DFT results

formula	symmetry	case	theory	remark	result
polar orthorhombic HfO2	Pca2_1, No. 29	Bi substitutional on Hf, μi = μi(pure element) for every species	HSE06	a hybrid suits this metal reservoir poorly; not checked against measurements	ΔHf (EF = E_VBM + Eg/2) 8.13 eV; stable charge state q at midgap EF -1 e; formation energy at the VBM for charge state +1 7.08 eV; formation energy at the VBM for charge state -1 11.17 eV
Ge	-	Si interstitial, μi = μi(pure element) for every species	r2SCAN with HSE06 band edges	an unsure finite-size correction; a lower state may be missing; not checked against measurements	ΔHf (EF = E_VBM + Eg/2) 4.02 eV; stable charge state q at midgap EF 0.00 e
α-Si3N4	-	P substitutional on N, substitutional on Wyckoff site 6c, surrounded by 3 silicon atoms at a mean 1.73 Å, atoms taken from and returned to the pure elements	r2SCAN with HSE06 band edges	not converged with the cell's size; not checked against measurements	ΔHf (EF = E_VBM + Eg/2) 4.96 eV; stable charge state q at midgap EF 0.00 e
AlN	-	Ba substitutional on Al, μi = μi(pure element) for every species	r2SCAN with HSE06 band edges	not converged with the cell's size; not checked against measurements	ΔHf (EF = E_VBM + Eg/2) 6.62 eV; stable charge state q at midgap EF -1 e
α-TeO2	P41212	interstitial C, in the growth that favours it most, with chemical potentials relative to the elements of -0.92 eV for C	r2SCAN with HSE06 band edges	a lower state may be missing; not checked against measurements	ΔHf (EF = E_VBM + Eg/2) 3.03 eV
2H-MoSe2	-	Al substitutional on Mo, μi = μi(pure element) for every species	r2SCAN+rVV10 with HSE06 band edges	not checked against measurements	ΔHf (EF = E_VBM + Eg/2) 2.50 eV; stable charge state q at midgap EF -1 e
alpha-Al2O3	R-3c	Br on O's site, with the pure elements as reservoirs	r2SCAN with HSE06 band edges	not checked against measurements	ΔHf (EF = E_VBM + Eg/2) 9.15 eV; stable charge state q at midgap EF 1 e
diamond cubic Si	Fd-3m	Cu on Si's site, with the pure elements as reservoirs	HSE06	not checked against measurements	ΔHf (EF = E_VBM + Eg/2) 2.71 eV; stable charge state q at midgap EF -1 e; formation energy at the VBM for charge state +1 2.56 eV; formation energy at the VBM for charge state 0 2.77 eV; formation energy at the VBM for charge state -1 3.28 eV; formation energy at the VBM for charge state -2 4.25 eV
ordered Sc0.125Al0.875N	Cm, No. 8	La substitutional on Sc, ordered compound, μi set to the pure elements	HSE06	a hybrid suits this metal reservoir poorly; not checked against measurements	ΔHf (EF = E_VBM + Eg/2) 3.54 eV; stable charge state q at midgap EF 0.00 e; formation energy at the VBM for charge state +2 2.40 eV; formation energy at the VBM for charge state +1 2.58 eV; formation energy at the VBM for charge state 0 3.54 eV
diamond (C)	-	Cl interstitial, μi = μi(pure element) for every species	r2SCAN with HSE06 band edges	a lower state may be missing; not checked against measurements	ΔHf (EF = E_VBM + Eg/2) 21.84 eV; stable charge state q at midgap EF 0.00 e
B-Nb2O5	C2/c	F on O's site, on the 8f site with 2 Nb neighbours at a mean 1.94 Å, with the pure elements as reservoirs	rev-vdW-DF2 with HSE06 band edges	not checked against measurements	ΔHf (EF = E_VBM + Eg/2) -1.67 eV; stable charge state q at midgap EF 1 e
luzonite Ga3AlAs4	P-43m	Zn on Al's site, an ordered alloy, with the pure elements as reservoirs	rev-vdW-DF2 with HSE06 band edges	not checked against measurements	ΔHf (EF = E_VBM + Eg/2) 0.62 eV; stable charge state q at midgap EF -1 e
orthorhombic Sb2Se3	Pnma	Er on Sb's site, on the 4c site with 6 Se neighbours at a mean 2.95 Å, with the pure elements as reservoirs	r2SCAN+rVV10 with HSE06 band edges	the guest's 4f shell is frozen; not checked against measurements	ΔHf (EF = E_VBM + Eg/2) -4.33 eV; stable charge state q at midgap EF 0.00 e
4H-SiC	P6_3mc, No. 186	O interstitial, μi = μi(pure element) for every species	HSE06	a lower state may be missing; not checked against measurements	ΔHf (EF = E_VBM + Eg/2) 1.22 eV; stable charge state q at midgap EF 0.00 e; formation energy at the VBM for charge state 0 1.22 eV; formation energy at the VBM for charge state -2 6.14 eV
sinoite (Si2ON2)	-	Au interstitial, μi = μi(pure element) for every species	r2SCAN with HSE06 band edges	a lower state may be missing; not checked against measurements	ΔHf (EF = E_VBM + Eg/2) 4.12 eV; stable charge state q at midgap EF 1 e
ferroelectric orthorhombic ZrO2	-	Cr substitutional on Zr, μi = μi(pure element) for every species	rev-vdW-DF2 with HSE06 band edges	not checked against measurements	ΔHf (EF = E_VBM + Eg/2) 5.50 eV; stable charge state q at midgap EF -1 e
CuAu-ordered Ga0.5Al0.5As	-	Sc substitutional on Al, ordered compound, μi set to the pure elements	r2SCAN with HSE06 band edges	not checked against measurements	ΔHf (EF = E_VBM + Eg/2) -0.36 eV; stable charge state q at midgap EF 0.00 e
zinc-blende AlAs	F-43m	Te on As's site, with the pure elements as reservoirs	HSE06	not checked against measurements	ΔHf (EF = E_VBM + Eg/2) 0.38 eV; stable charge state q at midgap EF 1 e; formation energy at the VBM for charge state +1 -0.67 eV
alpha-quartz SiO2	-	Ge substitutional on Si, μi = μi(pure element) for every species	rev-vdW-DF2 with HSE06 band edges	not checked against measurements	ΔHf (EF = E_VBM + Eg/2) 3.79 eV; stable charge state q at midgap EF 0.00 e
romarchite (SnO)	-	Ge substitutional on Sn, μi = μi(pure element) for every species	rev-vdW-DF2 with HSE06 band edges	an unsure finite-size correction; not checked against measurements	ΔHf (EF = E_VBM + Eg/2) 0.40 eV; stable charge state q at midgap EF 0.00 e
rhombohedral perovskite LaAlO3	-	H substitutional on O, μi = μi(pure element) for every species	r2SCAN with HSE06 band edges	not checked against measurements	ΔHf (EF = E_VBM + Eg/2) 3.98 eV; stable charge state q at midgap EF 1 e
Al7BN8	Cm, No. 8	Si substitutional on Al, ordered alloy, 4b site with 4 N nearest neighbors at an average distance of 1.88 Å, chemical potentials set to those of the pure elements	HSE06	a lower state may be missing; not checked against measurements	ΔHf (EF = E_VBM + Eg/2) 0.02 eV; stable charge state q at midgap EF 1 e; formation energy at the VBM for charge state +1 -2.51 eV
hexagonal CdS	-	Ti substitutional on Cd, μi = μi(pure element) for every species	HSE06	a hybrid suits this metal reservoir poorly; not checked against measurements	ΔHf (EF = E_VBM + Eg/2) -1.71 eV; stable charge state q at midgap EF 1 e; formation energy at the VBM for charge state +2 -3.62 eV; formation energy at the VBM for charge state +1 -2.83 eV; formation energy at the VBM for charge state 0 -0.91 eV
cubic SrTiO3	Pm-3m	B on Ti's site, with the pure elements as reservoirs	HSE06	a hybrid suits this metal reservoir poorly; not checked against measurements	ΔHf (EF = E_VBM + Eg/2) 4.84 eV; stable charge state q at midgap EF -1 e; formation energy at the VBM for charge state +3 2.48 eV; formation energy at the VBM for charge state -1 6.51 eV
FeSi-type RuSi	P2_13, No. 198	C substitutional on Si, μi = μi(pure element) for every species	r2SCAN with HSE06 band edges	an unsure finite-size correction; not checked against measurements	ΔHf (EF = E_VBM + Eg/2) 3.87 eV; stable charge state q at midgap EF 0.00 e
GaP	-	W substitutional on Ga, μi = μi(pure element) for every species	rev-vdW-DF2 with HSE06 band edges	not checked against measurements	ΔHf (EF = E_VBM + Eg/2) 3.04 eV; stable charge state q at midgap EF 0.00 e
2H-WS2	P63/mmc	Re on W's site, with the pure elements as reservoirs	HSE06	a hybrid suits this metal reservoir poorly; not checked against measurements	ΔHf (EF = E_VBM + Eg/2) 1.64 eV; stable charge state q at midgap EF 1 e; formation energy at the VBM for charge state +1 0.84 eV; formation energy at the VBM for charge state 0 1.88 eV; formation energy at the VBM for charge state -1 3.29 eV
rutile SnO2	-	Ga substitutional on Sn, μi = μi(pure element) for every species	HSE06	not checked against measurements	ΔHf (EF = E_VBM + Eg/2) 1.44 eV; stable charge state q at midgap EF -1 e; formation energy at the VBM for charge state +1 1.68 eV; formation energy at the VBM for charge state 0 2.17 eV; formation energy at the VBM for charge state -1 2.87 eV
ordered Ga0.125Al0.875N	Cm, No. 8	S substitutional on N, ordered alloy, 4b site with 4 Al nearest neighbors at an average distance of 1.89 Å, chemical potentials set to those of the pure elements	HSE06	a lower state may be missing; not checked against measurements	ΔHf (EF = E_VBM + Eg/2) 1.95 eV; stable charge state q at midgap EF 1 e; formation energy at the VBM for charge state +1 -0.67 eV; formation energy at the VBM for charge state 0 4.50 eV
wurtzite CdSe	P63mc	Si on Cd's site, with the pure elements as reservoirs	rev-vdW-DF2 with HSE06 band edges	not checked against measurements	ΔHf (EF = E_VBM + Eg/2) 0.78 eV; stable charge state q at midgap EF 2 e
ZnSe	-	Ti interstitial, μi = μi(pure element) for every species	r2SCAN with HSE06 band edges	a lower state may be missing; not checked against measurements	ΔHf (EF = E_VBM + Eg/2) 1.08 eV; stable charge state q at midgap EF 2 e
B4C	Cm, No. 8	S substitutional on C, site 2a, first shell 6 × B at 1.74 Å on average, μi = μi(elemental)	rev-vdW-DF2 with HSE06 band edges	not checked against measurements	ΔHf (EF = E_VBM + Eg/2) 3.80 eV; stable charge state q at midgap EF 0.00 e